First-principles data

Compound	System	Method	Remark	Result
gaseous HfCl2(OtBu)	name: (tert-butoxo)dichlorohafnium	binary-encounter-Bethe (BEB) theory on Hartree-Fock orbitals with an ωB97M-V threshold	not checked against measurements; Hartree-Fock's electronic state may differ from DFT's	total ionisation cross section σ_ion for 8 eV electrons 0.130 Å²; total ionisation cross section σ_ion for 10 eV electrons 0.465 Å²; total ionisation cross section σ_ion for 12 eV electrons 0.748 Å²; total ionisation cross section σ_ion for 15 eV electrons 2.57 Å²; total ionisation cross section σ_ion for 20 eV electrons 7.45 Å²; total ionisation cross section σ_ion for 30 eV electrons 14.4 Å²
aqueous F⁻ attack on cluster-modeled low-k organosilicate (SiF3-CH3) with Si-C bond rupture	no further explicit waters, etchant at 1 mol/L, associative path	r²SCAN-D4/SMD//B3LYP-D4	this method missed its lab check; the change with temperature is unreliable; rough, as its top isn't a saddle; B3LYP-D4 and ωB97M-V disagree, so the saddle may be misplaced; with so few waters the separated reactants lie too high, so the etchant seems too reactive	log10 of the per-bond transition state theory rate in s⁻¹ at 80 °C in 1 M etchant -22.8
anatase phase of TiO2	(001) film clamped to the lattice of CaRuO3, space group I41/amd, the ideal anatase cell's axes a ≤ b, single domain at 0 K and fixed strain	GGA-PBEsol	the same calculation in r2SCAN+rVV10 missed its lab check	effective dielectric constant perpendicular to the film plane over a ±1 MV/cm field range 29.1; out-of-plane ΔP at 1 MV/cm 2.49 μC cm⁻²; electrostatic energy density stored at 1 MV/cm along the film normal 1.25 J/cm³
Si46N32C26H28 model of a-SiCN:H at 21 at% H	one Kr atom, one cell's bottleneck, ring composition 6 Si, 3 C, 3 N, center 1.18 Å from the nearest unperturbed host atom, shortest guest–host distance 2.02 Å (Kr–H)	transition-state theory on r²SCAN+rVV10	not checked against measurements; the glass is a bond-switching model; uncertain by an order of magnitude or more; a real film may be far more permeable	log10 P at 25 °C for that cell (dilute-gas permeability P in mol/(m·s·Pa)) -114.4; log10 P at 200 °C for that cell (dilute-gas permeability P in mol/(m·s·Pa)) -77.5; log10 P at 400 °C for that cell (dilute-gas permeability P in mol/(m·s·Pa)) -58.9